compound  symmetry  case  method  remark  formation energy per atom [eV per atom]
MgPbP2  I-42d  -  rSCAN  -  -0.22
Cr2Fe4CoRu  P-4m2  1/1 SL  PET-OMat-S (machine-learned potential)  -  0.07
Ba2Sr2AgAuO4F2  Cm  2/2 SL  PBEsol  -  -2.34
Ga2S2Te  I41md  -  PBEsol  -  -0.57
NbRu2Zn  P4/mmm  -  RPA@r2SCAN  -  -0.30
AuAlZn  P4/nmm  3/3 SL  optPBE-vdW  -  -0.30
BaPtSnGe2  I4mm  -  MS2  doubtful: it includes the strain energy of another functional's geometry  -0.68
Y2CSe  R3m  -  PBEsol  -  -1.17
ZrTiSSe3  Cm  -  r2SCAN+D3(BJ)  -  -1.49
PbFCl-type lanthanum fluoride selenide  P4/nmm  -  SevenNet-l3i5 (machine-learned potential)  -  -3.02
Ba2PtCuBiSb  P3m1  2/2 SL  PET-MAD-S 1.6 (machine-learned potential)  -  -0.89
Ba2H2O2BrCl  P3m1  2/2 SL  MACE-MPA-0 (machine-learned potential)  -  -2.22
Mg2SnGeO6  Amm2  2/2 SL  PBEsol  -  -2.09
Ba2Ca2Mg3Cd  Cmm2  2/2 SL  PET-OMat-S (machine-learned potential)  -  -0.10
LaWFe  Imma  -  r2SCAN  -  0.59
Ti2Ru3BiSb  R3m  1 + 1 superlattice  MACE-MPA-0 (machine-learned potential)  -  -0.37